Calculated properties

Compound & Space group & Case & Theory & DOS near E$_{F}$ (about ±0.2 eV) [states/eV per atom] & Orientationally averaged unscreened plasma frequency [eV] & Direction-averaged ρλ [10⁻¹⁶ Ω m²] \\
\hline
B4 Ti1 Y1 & Immm & with the lattice vectors of YZrB4 & DFT-PBEsol & 0.269 & 4.632 & 13.20 \\